DD-PBE0 on HSE06 geometries gives Ca on Ga's site next to a vacancy of O in beta-Ga2O3 in C2/m (charge +2, spin 1/2, on the Ga site with 4 O at a mean 1.84 Å and the O site with 3 Ga at a mean 1.91 Å, about C1 symmetry, nucleus: Ga with 6 O at 1.92 to 2.08 Å, 2.06 Å from the atom with the most spin) (remark: the isotropic part lacks core polarization) a Fermi contact term for ⁶⁹Ga of -47.3 MHz and a dipolar hyperfine coupling T(⁶⁹Ga) (A∥ = A_iso + 2T) of -0.27 MHz. DD-PBE0 on HSE06 geometries predicts that the aluminum-magnesium pair (Al_Ga–Mg_Ga) in wurtzite gallium nitride in P6_3mc (charge 0, spin 1/2, about C1 symmetry, nucleus: Ga with 4 N at 1.91 to 1.96 Å, 1.91 Å from the atom with the most spin, the lower in isotropic coupling's size of 2 such) (remark: may not be the lowest state of this charge; not fully relaxed; the cell is far too small for this state; the isotropic part lacks core polarization) has a Fermi contact term for ⁶⁹Ga of -29.9 MHz and a dipolar hyperfine coupling T(⁶⁹Ga) (A∥ = A_iso + 2T) of 1.10 MHz. r2SCAN on HSE06 geometries gives tungsten at an interstitial site in cubic gallium arsenide (charge +3, spin 3/2, about Td symmetry, nucleus: Ga with 4 As at 2.43 to 2.51 Å, 4.73 Å from the atom with the most spin, mean of 12 alike) (remark: the isotropic part lacks core polarization; in a test radical the isotropic part was over 25% off the all-electron value) a Fermi contact term for ⁶⁹Ga of 3.65 MHz and a dipolar hyperfine coupling T(⁶⁹Ga) (A∥ = A_iso + 2T) of 0.50 MHz. DFT-HSE06 predicts that the zinc-zinc pair (Zn_Ga–Zn_Ga) in cubic gallium phosphide (charge -1, spin 1/2, about C2v symmetry, nucleus: Ga with 4 P at 2.36 to 2.38 Å, 5.91 Å from the atom with the most spin, mean of 2 alike) (remark: probably depends on the cell's size; rough, as it's sensitive to the k-mesh; the isotropic part lacks core polarization) has a Fermi contact term for ⁶⁹Ga of -15.6 MHz and a dipolar hyperfine coupling T(⁶⁹Ga) (A∥ = A_iso + 2T) of 4.67 MHz.